Computed values

[PBEsol on r²SCAN geometries] Ni2Al3 (space group P-3m1, no. 164), Fe diffusing by the vacancy mechanism, substitutional on the Ni site, paired with V_Ni (remark: not checked against measurements; the whole cell distorts, so it may depend on the cell's size; activation energies built on it missed their lab check): migration barrier (within the (001) plane) = 2.83 eV, upper bound on the migration barrier (in all three dimensions) = 2.83 eV, top of the highest hop in which the guest moves (above the lowest guest-vacancy pair) = 2.83 eV
[DD-r²SCAN] monoclinic zirconium oxide (space group P2_1/c, no. 14), C_O defect, O site in a shell of 4 Zr, mean radius 2.21 Å, charge states -1 and -2 with net moments of 1 μB and 0 μB respectively (remark: one charge is never the lowest (negative U); such values missed their lab check): emission width at 0 K (electron capture at charge -1) = 0.53 eV
[harmonic transition-state theory on optB88-vdW//rev-vdW-DF2] reaction Ru(C6H6)(chd)* + O* → Ru(cyclo[CCHCHCHCHCH])(chd)* + OH* on Ru(10-11), chd: 1,3-cyclohexadiene (remark: the same calculation in rev-vdW-DF2 missed its lab check on barriers): log10 of the forward rate constant in s⁻¹ (200 °C, per site at unit coverages) = 0.2, log10 of the forward rate constant in s⁻¹ (300 °C, per site at unit coverages) = 2.5, log10 of the forward rate constant in s⁻¹ (400 °C, per site at unit coverages) = 4.1
[B3LYP-D4/C-PCM] first-formed intermediate en route to Si-N bond rupture when HF attacks SiF3-N(SiH3)2 (a cluster representing silicon nitride) in water, 1 further explicit water, etchant at 1 mol/L, associative path; at this point: adduct: Si-N distance (bond to the leaving group) = 1.727 Å
[r²SCAN on HSE06 geometries] Si2N2O (space group Cmc21), Mn on Si's site, charge -2, spin 5/2, about C1 symmetry, nucleus: Si with 1 O at 1.64 Å and 3 N at 1.64 to 1.75 Å, 3.0 Å from the atom with the most spin: net spin on the atom (in its Voronoi cell) = 0.014 electrons
[harmonic transition-state theory on rev-vdW-DF2] the reaction SiH3CH3* → SiH2CH3* + H* on Si-terminated NiSi2(111) precovered with 5.2 CH2CHCH2 per nm², 1.15 nm² cell (remark: this method missed its lab check on clean surfaces' barriers; the surface itself rearranges; the layer has a lower arrangement that the search missed; the search may have missed a lower arrangement of the layer): log10 of the forward rate constant in s⁻¹ (200 °C) = -3.6, log10 of the forward rate constant in s⁻¹ (300 °C) = -1.1, log10 of the forward rate constant in s⁻¹ (400 °C) = 0.6, log10 of the backward rate constant in s⁻¹ (300 °C, per site at unit coverages) = -1.7
[hybrid DFT (HSE06)] Zn-on-Al substitutional defect near the amorphous Al2O3/amorphous InGaZnO4 heterointerface, 5.0 Å deep in the a-Al2O3 layer measured from interface 1, bonded to 5 O (remark: one site in one model; the glass itself may hold the carrier; this method missed its lab check; includes rebonding): vertical level above valence band of amorphous InGaZnO4 (charge +1 to 0) = 2.52 eV, relaxation energy after the vertical transition (charge +1 to 0) = 2.03 eV, mass-weighted displacement ΔQ between the charge states (+1/0) = 12.4 amu^½ Å
[PBEsol on r²SCAN geometries] an extra Ge atom in amorphous Ni50Ta50, relaxed from the largest voids, mean over sites (remark: the same calculation in r2SCAN missed its lab check; a learned potential made the glass; single hops understate the barrier to diffusion): barrier of the easiest single hop = 1.21 eV
[rev-vdW-DF2] Ir(cod)Cp adsorbed on Ir(211) precovered with 7.7 O per nm², 1.82 nm² cell, cod: 1,5-cyclooctadiene: shortest bond from adsorbate C to surface Ir = 2.26 Å, longest Ir-C bond length within the adsorbate = 2.40 Å, longest C-C bond length within the adsorbate = 1.54 Å
[HSE06 on r²SCAN+rVV10 geometries] Lu-doped tetragonal (P42/nmc) Hf0.5Zr0.5O2 with Lu on 6.25% of cation sites and compensating vacancies on 1.56% of O sites, Hf15Zr15Lu2O63 SQS supercell, one configuration, matched to the polar phase's (001) plane at 0% biaxial strain, own lowest-energy orientation (remark: the same calculation in r2SCAN+rVV10 missed its lab check; the tetragonal cell is distorted, and is tetragonal only on average): energy relative to the polar Pca21 film = 32.5 meV per formula unit
[r²SCAN+rVV10 + harmonic transition-state theory on rescaled r²SCAN geometries and vibrations] tungsten (space group Im-3m, no. 229), interstitial Ar (Ar_i) diffusion (remark: not checked against measurements; the small cell strains the interstitial, raising its energy; the small cell strains the saddle, raising its energy; most of the impurity would be trapped at vacancies, so a measured diffusivity would be lower): log10 of the diffusivity in m²/s (100 °C) = -11.2, log10 of the diffusivity in m²/s (400 °C) = -9.4, log10 of the diffusivity in m²/s (800 °C) = -8.5, activation energy of diffusion (Arrhenius slope at 400 °C) = 0.30 eV, log10 of the diffusion prefactor D0 in m²/s (400 °C) = -7.1
[rev-vdW-DF2//r²SCAN+rVV10] β-ZrF4(100) decorated with a single ZrF4 unit, reaction Zr(NMe3)2* + 4 F* → ZrF4(NMe3)2(g) at the added Zr atom (originally bonded to 6 F), simulation cell with a 1.54 nm² cross-section parallel to the surface (remark: not checked against measurements): desorption energy of the etch product = 1.82 eV
[r²SCAN with half a core hole] amorphous multicomponent oxide with In, Ga and Zn cations in a mole ratio of 2:1:3, O atom (neighbours Zn at 1.88 Å (which has 4 O), Zn at 1.91 Å (4 O), Zn at 1.93 Å (4 O); 2.98 Å from the defect) at an O vacancy (charge 0; the missing O was bonded to 2 In, 1 Ga and 1 Zn; nearest metals In at 2.3 Å, In at 2.4 Å, Zn at 2.5 Å, Ga at 3.0 Å and Zn at 3.2 Å) (remark: such values missed their lab check; a learned potential made the glass): shift of the onset of the O K-edge absorption (relative to the same atom without the defect) = -0.60 eV, shift of the centroid of the O K-edge absorption (relative to the same atom without the defect) = -0.13 eV
[r²SCAN molecular dynamics] tetragonal α-cristobalite SiO2(101) with single silanols (4.9 per square nanometre) and 4.9 added HCl per square nanometre, one impact of a neutral 25 eV Ar atom, normal incidence, impact parameter 1.69 Å to H (0.7 Å above the top) and 1.79 Å to O (at the top), slab at 0 K, depths below the host's highest atom, negative above it (remark: one trajectory, not a mean): depth of the projectile (at 1.2 fs) = -4.83 Å, depth of the projectile (at 7.1 fs) = -4.18 Å, depth of the projectile (at 13 fs) = -3.53 Å, depth of the projectile (at 18.9 fs) = -2.88 Å, depth of the projectile (at 24.9 fs) = -2.24 Å, depth of the projectile (at 30.9 fs) = -1.59 Å
[rev-vdW-DF2] atomic Cl adsorbed on Co/Si-terminated CoSi(100) precovered with 5.1 I per nm², 1.17 nm² cell (remark: this method missed its lab check on clean surfaces; the layer rearranges into a higher form than its reference, and a lower one may exist; the search may have missed a lower arrangement of the layer): adsorption energy (negative if bound) = -2.41 eV, change in adsorption energy from the clean surface (positive if weaker) = 1.04 eV
[r²SCAN+rVV10 with HSE06 band edges] cristobalite-like GeSe2 (space group I-42d), F on Se's site (remark: a charge may not be stable; an unsure finite-size correction; may be too deep; this method missed its lab check): transition level above valence band (-1/-3) = 2.20 eV, transition level below conduction band (-1/-3) = 0.17 eV